Computed values

formula & symmetry & functional & result \\
\hline
Y$_{8}$Ge$_{3}$Te$_{5}$ & R$\bar{3}$m & r²SCAN+rVV10 & ħω_p (intraband, unscreened) 3.27 eV; minimum principal-axis bare plasma energy ħω_p,min 3.16 eV; first (lowest) plasmon energy 0.91 eV; width of the transparency window above the plasmon 0.04 eV; α$_{s}$ (opaque sample) 63 %; fraction of daylight transmitted by a 10-nm-thick film 43 % \\
YNi$_{4}$Pt & Cmmm & DFT-r2SCAN & ħω_p (intraband, unscreened) 4.36 eV; minimum principal-axis bare plasma energy ħω_p,min 4.19 eV; plasmonic FOM (−Re ε/Im ε) at 633 nm 0.29; α$_{s}$ (opaque sample) 35 %; fraction of daylight transmitted by a 10-nm-thick film 21 %; spectral extent of optical hyperbolicity 0.00 eV \\
VNi$_{15}$Ge$_{4}$ & P4/mmm & DFT-r2SCAN & ħω_p (intraband, unscreened) 1.84 eV; minimum principal-axis bare plasma energy ħω_p,min 1.34 eV; first (lowest) plasmon energy 17.90 eV; plasmonic FOM (−Re ε/Im ε) at 633 nm 0.47; α$_{s}$ (opaque sample) 34 %; fraction of daylight transmitted by a 10-nm-thick film 17 % \\
Na$_{3}$Pt$_{4}$Ge$_{4}$ & I$\bar{4}$3m & DFT-r2SCAN & ħω_p (intraband, unscreened) 3.65 eV; first (lowest) plasmon energy 8.62 eV; α$_{s}$ (opaque sample) 49 %; fraction of daylight transmitted by a 10-nm-thick film 33 %; average interband contribution to Im(ε) in the 800–2500 nm range 22 \\
MoRhP & Pnma & DFT-r2SCAN & ħω_p (intraband, unscreened) 2.36 eV; minimum principal-axis bare plasma energy ħω_p,min 1.91 eV; α$_{s}$ (opaque sample) 44 %; fraction of daylight transmitted by a 10-nm-thick film 16 %; average interband contribution to Im(ε) in the 800–2500 nm range 36 \\
HfZnIn & P$\bar{6}$m2 & DFT-r2SCAN & ħω_p (intraband, unscreened) 3.87 eV; minimum principal-axis bare plasma energy ħω_p,min 2.74 eV; first (lowest) plasmon energy 13.45 eV; α$_{s}$ (opaque sample) 47 %; fraction of daylight transmitted by a 10-nm-thick film 25 %; spectral extent of optical hyperbolicity 0.00 eV \\
Rb$_{3}$Mn$_{4}$F$_{12}$ & Im$\bar{3}$m & r²SCAN+U & ħω_p (intraband, unscreened) 1.80 eV; first (lowest) plasmon energy 1.33 eV; width of the transparency window above the plasmon 6.77 eV; α$_{s}$ (opaque sample) 78 %; fraction of daylight transmitted by a 10-nm-thick film 99 %; average interband contribution to Im(ε) in the 800–2500 nm range 0.52 \\
Y$_{3}$CuS$_{2}$ & Immm & DFT-r2SCAN & ħω_p (intraband, unscreened) 3.05 eV; minimum principal-axis bare plasma energy ħω_p,min 2.37 eV; first (lowest) plasmon energy 12.69 eV; α$_{s}$ (opaque sample) 54 %; fraction of daylight transmitted by a 10-nm-thick film 43 %; spectral extent of optical hyperbolicity 0.00 eV \\